DFT results

crystal	symmetry	system	theory	remark	result
amorphous SiO$_{2}$ surface bearing 4.1 OH groups per nm²	-	reaction Mo(cht)(CO)3 → Mo(cht)(CO)2* + CO (Mo(cht)(CO)3 = tricarbonyl(cycloheptatriene)molybdenum) at a full inhibitor layer of acetic acid (bound by AcOH + OH* → C2H3O2* + H2O; 3.4 per nm²), 1.45 nm² cell	optB88-vdW//r2SCAN+rVV10	not checked against measurements; a spectator ligand has slipped on or left its metal; a structure isn't fully relaxed; from a constrained structure, not a true saddle; one patch of a glass that a learned potential made; the slab has a lower form	apparent activation energy relative to the separated reactants 1.28 eV; E$_{a}$ from the adsorbed state 2.23 eV; change in transition-state energy on inhibition, inhibited minus uninhibited, most favourable site on each surface 0.87 eV
indium gallium zinc oxide InGaZnO$_{4}$	P2/m, monoclinic	gold on the gallium site (Au$_{\mathrm{Ga}}$), with its cations ordered, net spin 0 μB at charge 0 and 1 μB at charge -1	r2SCAN + one-dimensional multiphonon theory with HSE06 coupling	such values missed their lab check badly, and real capture can be far faster	electron-capture cross section of the 0 charge state at room temperature, direct multiphonon process 1.4e-18 cm²
amorphous oxide of In and Ga in the atomic ratio 1:1	-	O atom (bonded to 1 In and 2 Ga; 2.35 Å from the defect) at an O vacancy holding two H (charge 0; as two H on metals; the missing O was bonded to 1 In and 2 Ga; nearest metals Ga at 1.9 Å, Ga at 2.0 Å, In at 2.2 Å, In at 3.5 Å and Ga at 3.7 Å)	r²SCAN	not checked against measurements; a learned potential made the glass; with the core hole its sign may differ	ΔE$_{B}$(O 1s, initial state) with respect to the pristine-film O average 0.49 eV; initial-state oxygen 1s core-electron binding energy minus that of the same atom without the defect 0.04 eV
β-Si$_{3}$N$_{4}$	-	interstitial carbon atom (C$_{\mathrm{i}}$), net spin 1 μB at charge -1 and 0 μB at charge -2, in a metastable form at charge -2	DD-r2SCAN	-	ΔQ in the one-dimensional configuration coordinate diagram (-1/-2) 4.54 amu^½ Å; maximum displacement of any atom between the q = -1 and q = -2 geometries 0.68 Å
Al substituting for Cu at the asymmetric 37° grain boundary (-4 -3 5)/(-1 0 1) in θ-CuAl2	-	lowest arrangement found, 6.94 antisite atoms per nm²	r2SCAN + Landauer transport	this method missed its lab check on pure metals' clean boundaries; a lower structure may exist	RA product 0.638 fΩ m²; electron reflection coefficient R (mean), ($\bar{4}$ $\bar{3}$ 5) side incidence 38.3 %; electron reflection coefficient R (mean), ($\bar{1}$ 0 1) side incidence 38.6 %; specific Landauer conductance (per unit area) 0.6024 ×10¹⁵ S/m²
amorphous oxide of In and Ga in the atomic ratio 3:1	-	O atom (neighbours Ga at 1.86 Å (which has 4 O), In at 2.09 Å (6 O), In at 2.15 Å (6 O); 3.41 Å from the defect) at an O vacancy (charge +2; the missing O was bonded to 3 In and 1 Ga; nearest metals In at 2.4 Å, In at 2.4 Å, In at 2.7 Å, Ga at 3.0 Å and Ga at 3.5 Å)	HSE06 ΔSCF on r2SCAN geometries	not checked against measurements; a learned potential made the glass; includes a lasting rearrangement of the glass; without the cell's charged background, about 0.2 eV higher per unit of positive charge	O 1s BE shift vs. mean O BE of the defect-free film -0.07 eV
clean Ru(0001)	-	reaction C5H14NSi* + H2 → SiMe3(NMe2) + H* at a full inhibitor layer of (dimethylamino)trimethylsilane (bound by SiMe3(NMe2) → SiC5H14N* + ½ H2; 1.9 per nm²), 1.57 nm² cell, gas at 10 Pa	transition-state theory on r2SCAN+rVV10	this method missed its lab check on layers' densities and losses; a barrierless path may exist	base-10 logarithm of the reverse rate coefficient in s⁻¹ at 250 °C 8.7; decadic logarithm of the reaction probability per incident molecule at 250 °C -2.3
Pt2Si	I4/mmm	randomly placed Si atoms on Pt sites, 6.1 per 100 lattice sites, or 9% of the Pt sites, atoms at rest, averaged over directions	r2SCAN + Kubo-Greenwood on PBEsol geometries	not checked against measurements; over 15% unsure, as the sampled cells differ; spin-orbit coupling, which is left out, would probably raise it; even the perfect host changes shape in PBEsol, so it may not keep this structure; many defects may have changed form on relaxing; a cell changed shape, which a film might not allow	residual electrical resistivity 70.3 micro-ohm cm; specific residual resistivity of the defects ρ$_{0}$/c 12 μΩ cm per % of sites
bare TiN(100) versus amorphous SiO2 with 4.1 OH per nm²	-	initial uptake of bis(cyclopentadienyl)ruthenium after the inhibitor butylphosphonic acid (100 Pa; a layer with a one-molecule gap in each cell wherever it stays), precursor at 10 Pa	transition-state theory on rev-vdW-DF2//r2SCAN+rVV10 (no better than guessing on published processes)	this method missed its lab check on sticking probabilities; first steps on ideal surfaces, not a film's selectivity; one patch of a glass that a learned potential made; the slab has a lower form; this approach missed its lab check on selectivity; uptake on TiN(100) may be too low	log10 of the uptake rate on TiN(100) over that on SiO$_{2}$ at 150 °C -12.2; log10 of the uptake rate on TiN(100) over that on SiO$_{2}$ at 250 °C -9.6; log10 of the uptake rate on TiN(100) over that on SiO$_{2}$ at 350 °C -7.8
hydroxylated α-Al2O3(0001), with 15.3 bridging OH per nm²	-	Si atom (bonded to 2 H and 2 Cl, and to O of the surface) of intact adsorbed SiH2Cl2, coverage 0.73 per nm²	r2SCAN on r2SCAN+rVV10 geometries	a bond of the surface opens	Si Bader charge (ground state) 2.80 e; Bader atomic charge q(Si) in the core-hole final state, hole charge counted 2.13 e; adsorbate Bader electron gain in the core-hole state (overstates charge transfer) 0.26
Si(110) surface with all other sites capped by H	-	cell's unreacted Si-H bonds (7, held in place) around the step Cl* + H* → HCl(g) (at two bonded surface atoms (Si-Cl and Ge-H)), 1.3 nm² cell	PBEsol Born charges	not checked against measurements; the product may have lower forms; rough, from few k-points	integrated molar absorption coefficient summed over their IR stretching bands (after the step, field normal to the surface) 49 km/mol
single Pd atom on freestanding GaS monolayer with one S vacancy in the top S layer	-	where it lands from below	r2SCAN+rVV10	-	Bader charge of Pd 0.00 e; Hirshfeld spin moment of Pd 0.00 Bohr magnetons; net spin magnetization 0 Bohr magnetons; distance of closest approach between Pd and S atoms 2.23 Å; distance of closest approach between Pd and Ga atoms 2.35 Å
Cr-substituted polar orthorhombic ZrO$_{2}$ with Cr on 6.25% of cation sites and 1.56% of the O sites vacant to compensate it	-	stress-free, one quasi-random Zr30Cr2O63 cell, uniform polarization reversal with oxygen crossing the cation planes, through Pbcm	GGA-PBEsol	the same calculation in r2SCAN+rVV10 missed its lab check; real films switch at far lower fields	forward-switching intrinsic E$_{c}$, from the steepest gradient of the energy–polarization path 17.5 MV/cm; intrinsic E$_{c}$ from the steepest slope of the path (backward) 17.1 MV/cm
SiClCH3 adsorbed on Si-terminated ZrSi2(021) (axes c < a < b)	-	-	RPBE//rev-vdW-DF2	the same calculation in rev-vdW-DF2 missed its lab check	formation energy relative to CH$_{4}$(g), SiH$_{4}$(g), HCl(g) and H$_{2}$(g) -0.74 eV
H-covered Si$_{0.5}$Ge$_{0.5}$(001)-2×1, coherently strained to Si (−2.0% in-plane strain)	-	reaction BH3(g) + H* → BH2* + H2(g) (exchange with a surface group; the two bonds swap partners) at a surface Si atom, 2.36 nm² cell	ωB97M-V//r2SCAN+rVV10	not checked against measurements; one random arrangement of the alloy; other bonds change too	ΔE$_{rxn}$ from the separated reactants to the separated products 0.08 eV; reaction energy from separated reactants to adsorbed products, before desorption -0.01 eV; desorption energy of the gas-phase product 0.09 eV
gallium nitride GaN	-	nickel on the gallium site (Ni$_{\mathrm{Ga}}$), with the pure elements as reservoirs	r2SCAN with HSE06 band edges	not checked against measurements	defect formation enthalpy with the Fermi energy at midgap 2.86 eV; stable charge state q at midgap E$_{F}$ 0.00 e